monoclinic InNbO$_{4}$ (P2/c)
functional: LDA
calculated direct band gap: 3.486 eV

tetragonal In$_{2}$GaAl$_{2}$As$_{5}$ (I$\bar{4}$m2)
functional: HSE06
calculated direct band gap: 1.328 eV

trigonal RbCsPdC$_{2}$ (P3m1)
functional: TASK
calculated direct band gap: 2.466 eV

tetragonal AgInTe$_{2}$ (I$\bar{4}$2d)
functional: r2SCAN
calculated direct band gap: 0.549 eV
experiment: smallest direct gap 1.12 eV (300 K, absorption)

triclinic Al$_{6}$AsP$_{3}$Sb$_{2}$ (P1)
functional: HSE06
calculated direct band gap: 1.402 eV

rhombohedral SnBi$_{2}$S$_{2}$Te$_{2}$ (R3m)
functional: r2SCAN-L
remark: doubtful: the gap is so narrow that the bands may be crossed or inverted
calculated direct band gap: 0.181 eV

tetragonal CsKSe (P4/nmm)
functional: HSE06
calculated direct band gap: 2.894 eV

tetragonal In$_{2}$GaP$_{2}$Sb (I$\bar{4}$m2), at 0.5 GPa
functional: evGW0@r2SCAN
calculated direct band gap: 0.890 eV